alpha-Al₂O₃, N–Cu complex (N_O–Cuᵢ), charge +1, spin 1/2, about C1 symmetry, nucleus: O with 4 Al at 1.92 to 2.09 Å and 1 Cu at 2.04 Å, 2.04 Å from the atom with the most spin, mean of 2 alike by HSE06 -> ¹⁷O HFC principal value A_ii (lowest in magnitude) -9.39 MHz, intermediate-magnitude principal value of the ¹⁷O hyperfine tensor -9.50 MHz, principal component of A(¹⁷O) with the largest absolute value -27.9 MHz, A_iso^core(¹⁷O) 4.26 MHz